{"compound": "bare GaN(10-10)", "system": "C atom (bonded to H, N and C; one of 2 alike) of intact adsorbed pyridine, coverage 1.01 per nm²", "method": "PBEsol ΔSCF on r2SCAN+rVV10 geometries", "remark": "its lab check passed, but had no case like this; less sure, as electrons probably drifted into a level that the hole pulls down", "C 1s core ionization energy (relative to the vacuum level of the surface with no adsorbate, calibrated using one experimental peak) [eV]": 291.40}
{"compound": "hydroxylated β-Ga2O3(010), with 5.8 terminal OH and 5.8 bridging OH per nm²", "system": "C atom (in CH3O3S; bonded to 3 H and S) of the adsorbed product of the step OH* + MeSO3H → O3SMe* + H2O, coverage 0.73 per nm²", "method": "HSE06 ΔSCF on r2SCAN+rVV10 geometries", "remark": "its lab check passed, but had no case like this; the product may have lower forms", "C 1s core ionization energy (relative to the vacuum level of the surface with no adsorbate, calibrated using one experimental peak) [eV]": 290.78}